Computed values

Compound & System & Functional & Remark & Dissociation energy at 0 K [eV] \\
\hline
the gas-phase dissociation InH3(NCMe)⁺ (in loosely held pieces) → InH3 + MeCN⁺ & NCMe: acetonitrile & ωB97M-V//ωB97X-D3(BJ) & not checked against measurements & 3.94 \\
gas-phase dissociation Ir(hfac)(C2H4)⁺ → Ir(hfac)⁺ + C2H4 & hfac: hexafluoroacetylacetonato & ωB97M-V//ωB97X-D3(BJ) & not checked against measurements & 2.61 \\
gas-phase dissociation SH(OMe)⁻ → SH + OCH3⁻ & - & ωB97M-V//ωB97X-D3(BJ) & not checked against measurements & 1.28 \\
gas-phase dissociation Cr(acac)3⁻ → Cr(acac)2 + acac⁻ & acac: acetylacetonato & ωB97M-V//ωB97X-D3(BJ) & not checked against measurements; a ground state's spin is unsure & 0.95 \\
the gas-phase dissociation AlMe(OMe)2⁺ → Al(OMe)2 + CH3⁺ & - & ωB97M-V//ωB97X-D3(BJ) & not checked against measurements & 3.97 \\
gas-phase dissociation GaMe2(NSi2H6)⁺ → GaMe2 + NSi2H6⁺ (rearranged) & - & ωB97M-V//ωB97X-D3(BJ) & not checked against measurements & 1.47 \\
SiCl(OH)⁻ + OH dissociation channel of gas-phase SiCl(OH)$_2$⁻ & - & ωB97M-V//ωB97X-D3(BJ) & not checked against measurements & 5.09 \\
reaction H$_2$S⁺(g) → SH⁺(g) + H(g) & - & ωB97M-V//ωB97X-D3(BJ) & not checked against measurements & 3.86 \\
gas-phase dissociation Mg(thd)⁺ → Mg⁺ + thd & thd: 2,2,6,6-tetramethyl-3,5-heptanedionato & ωB97M-V//ωB97X-D3(BJ) & not checked against measurements & 5.12 \\
gas-phase dissociation AlCl2(OSiMe3)⁺ → AlCl2⁺ + OSiMe3 & - & ωB97M-V//ωB97X-D3(BJ) & not checked against measurements & 4.13 \\
gas-phase dissociation InPhCl2⁻ → InCl2 + Ph⁻ & - & ωB97M-V//ωB97X-D3(BJ) & not checked against measurements & 3.75 \\
the gas-phase dissociation tBuF⁺ → CH3CF(CH2)CH3 + H⁺ & parent molecule: tert-butyl fluoride & ωB97M-V//ωB97X-D3(BJ) & not checked against measurements & 7.45 \\